Formula, Space group, Case, Method, Remark, Result
LaCu2, "P6/mmm, hexagonal", crystal structure from r2SCAN, r²SCAN + Boltzmann transport with a constant mean free path, "this method missed its lab check; the mean Hall coefficient's sign depends on the scattering that is assumed; the bands' parts of the mean Hall coefficient nearly cancel, so unequal scattering could change even its sign", ordinary weak-field Hall coefficient at 295 K (negative if electron-like) (field along a) 0.289 ×10⁻¹⁰ m³/C; ordinary weak-field Hall coefficient at 295 K (negative if electron-like) (field along c) 0.029 ×10⁻¹⁰ m³/C; ordinary weak-field Hall coefficient at 295 K (negative if electron-like) (averaged over directions) 0.202 ×10⁻¹⁰ m³/C
PtIn2, "Fm-3m, cubic", crystal structure from r2SCAN, r²SCAN + spin-orbit coupling + Boltzmann transport with a constant relaxation time, the same calculation in r2SCAN missed its lab check on Hall coefficients for a constant mean free path, ordinary weak-field Hall coefficient at 295 K (negative if electron-like) 1.19 ×10⁻¹⁰ m³/C
YPt2In, "P63/mmc, hexagonal", crystal structure from r2SCAN, HSE06 + Boltzmann transport with a constant mean free path, the same calculation in r2SCAN missed its lab check; the mean Hall coefficient's sign depends on the scattering that is assumed, ordinary weak-field Hall coefficient at 295 K (negative if electron-like) (field along a) -2.10 ×10⁻¹⁰ m³/C; ordinary weak-field Hall coefficient at 295 K (negative if electron-like) (field along c) -0.390 ×10⁻¹⁰ m³/C; ordinary weak-field Hall coefficient at 295 K (negative if electron-like) (averaged over directions) -1.53 ×10⁻¹⁰ m³/C
YNiIn, P-62m, r2SCAN structure, LAK + Boltzmann transport with a constant mean free path, the same calculation in r2SCAN missed its lab check; so anisotropic that a polycrystal's value can lie far from the mean, ordinary weak-field Hall coefficient at 295 K (negative if electron-like) (field along a) 1.04 ×10⁻¹⁰ m³/C; ordinary weak-field Hall coefficient at 295 K (negative if electron-like) (field along c) 4.82 ×10⁻¹⁰ m³/C; ordinary weak-field Hall coefficient at 295 K (negative if electron-like) (averaged over directions) 2.30 ×10⁻¹⁰ m³/C
B2 TiOs, "Pm-3m, cubic", crystal structure from r2SCAN, r²SCAN + Boltzmann transport with a constant relaxation time, this method missed its lab check on Hall coefficients for a constant mean free path, ordinary weak-field Hall coefficient at 295 K (negative if electron-like) 6.06 ×10⁻¹⁰ m³/C
PdIn, Pm-3m, r2SCAN structure, r²SCAN + Boltzmann transport with a constant relaxation time, this method missed its lab check on Hall coefficients for a constant mean free path, ordinary weak-field Hall coefficient at 295 K (negative if electron-like) 0.458 ×10⁻¹⁰ m³/C
Re3N, P-6m2, r2SCAN structure, PBEsol + Boltzmann transport with a constant mean free path, the same calculation in r2SCAN missed its lab check, ordinary weak-field Hall coefficient at 295 K (negative if electron-like) (field along a) 0.226 ×10⁻¹⁰ m³/C; ordinary weak-field Hall coefficient at 295 K (negative if electron-like) (field along c) -1.93 ×10⁻¹⁰ m³/C; ordinary weak-field Hall coefficient at 295 K (negative if electron-like) (averaged over directions) -0.493 ×10⁻¹⁰ m³/C
Pd5TlAs, "P4/mmm, tetragonal", crystal structure from r2SCAN, PBEsol + Boltzmann transport with a constant relaxation time, the same calculation in r2SCAN missed its lab check on Hall coefficients for a constant mean free path; a component's sign depends on the scattering that is assumed, ordinary weak-field Hall coefficient at 295 K (negative if electron-like) (field along a) 2.22 ×10⁻¹⁰ m³/C; ordinary weak-field Hall coefficient at 295 K (negative if electron-like) (field along c) 3.33 ×10⁻¹⁰ m³/C; ordinary weak-field Hall coefficient at 295 K (negative if electron-like) (averaged over directions) 2.59 ×10⁻¹⁰ m³/C
Heusler Cu2HfAl, "Fm-3m, cubic", crystal structure from r2SCAN, r²SCAN + spin-orbit coupling + Boltzmann transport with a constant relaxation time, the same calculation in r2SCAN missed its lab check on Hall coefficients for a constant mean free path, ordinary weak-field Hall coefficient at 295 K (negative if electron-like) -2.23 ×10⁻¹⁰ m³/C
LaMg3, "Fm-3m, cubic", crystal structure from r2SCAN, r²SCAN + spin-orbit coupling + Boltzmann transport with a constant mean free path, the same calculation in r2SCAN missed its lab check, ordinary weak-field Hall coefficient at 295 K (negative if electron-like) -2.02 ×10⁻¹⁰ m³/C
HfRe2, "P63/mmc, hexagonal", crystal structure from r2SCAN, r²SCAN + Boltzmann transport with a constant mean free path, "this method missed its lab check; the bands' parts of the mean Hall coefficient nearly cancel, so unequal scattering could change even its sign", ordinary weak-field Hall coefficient at 295 K (negative if electron-like) (field along a) -0.788 ×10⁻¹⁰ m³/C; ordinary weak-field Hall coefficient at 295 K (negative if electron-like) (field along c) 3.87 ×10⁻¹⁰ m³/C; ordinary weak-field Hall coefficient at 295 K (negative if electron-like) (averaged over directions) 0.764 ×10⁻¹⁰ m³/C
Y2Al, "Pnma, orthorhombic", "geometry optimized at the r²SCAN level, axis convention b < a < c", r²SCAN + spin-orbit coupling + Boltzmann transport with a constant relaxation time, the same calculation in r2SCAN missed its lab check on Hall coefficients for a constant mean free path, ordinary weak-field Hall coefficient at 295 K (negative if electron-like) (field along a) 0.554 ×10⁻¹⁰ m³/C; ordinary weak-field Hall coefficient at 295 K (negative if electron-like) (field along b) 1.63 ×10⁻¹⁰ m³/C; ordinary weak-field Hall coefficient at 295 K (negative if electron-like) (field along c) -9.61 ×10⁻¹⁰ m³/C; ordinary weak-field Hall coefficient at 295 K (negative if electron-like) (averaged over directions) -2.47 ×10⁻¹⁰ m³/C
Li2CdPb, "Fm-3m, cubic", -, r²SCAN + Boltzmann transport with electron-phonon scattering, this method missed its lab check on Hall coefficients for a constant mean free path; may not be converged, ordinary weak-field Hall coefficient at 295 K (negative if electron-like) 0.092 ×10⁻¹⁰ m³/C; phonon-limited Hall mobility at 295 K 0.49 cm²/(V s)
YMgAl, "P-62m, hexagonal", crystal structure from r2SCAN, LAK + Boltzmann transport with a constant mean free path, the same calculation in r2SCAN missed its lab check; the mean Hall coefficient's sign depends on the scattering that is assumed; so anisotropic that a polycrystal's value can lie far from the mean, ordinary weak-field Hall coefficient at 295 K (negative if electron-like) (field along a) -34.8 ×10⁻¹⁰ m³/C; ordinary weak-field Hall coefficient at 295 K (negative if electron-like) (field along c) 20.7 ×10⁻¹⁰ m³/C; ordinary weak-field Hall coefficient at 295 K (negative if electron-like) (averaged over directions) -16.3 ×10⁻¹⁰ m³/C
CaCo2Si2, "I4/mmm, tetragonal", crystal structure from r2SCAN, PBEsol + Boltzmann transport with a constant relaxation time, the same calculation in r2SCAN missed its lab check on Hall coefficients for a constant mean free path, ordinary weak-field Hall coefficient at 295 K (negative if electron-like) (field along a) 2.85 ×10⁻¹⁰ m³/C; ordinary weak-field Hall coefficient at 295 K (negative if electron-like) (field along c) -1.23 ×10⁻¹⁰ m³/C; ordinary weak-field Hall coefficient at 295 K (negative if electron-like) (averaged over directions) 1.49 ×10⁻¹⁰ m³/C
CaMgPd, Pnma, "r2SCAN structure, axes b < a < c", r²SCAN + spin-orbit coupling + Boltzmann transport with a constant relaxation time, the same calculation in r2SCAN missed its lab check on Hall coefficients for a constant mean free path, ordinary weak-field Hall coefficient at 295 K (negative if electron-like) (field along a) -1.96 ×10⁻¹⁰ m³/C; ordinary weak-field Hall coefficient at 295 K (negative if electron-like) (field along b) 0.536 ×10⁻¹⁰ m³/C; ordinary weak-field Hall coefficient at 295 K (negative if electron-like) (field along c) -0.758 ×10⁻¹⁰ m³/C; ordinary weak-field Hall coefficient at 295 K (negative if electron-like) (averaged over directions) -0.726 ×10⁻¹⁰ m³/C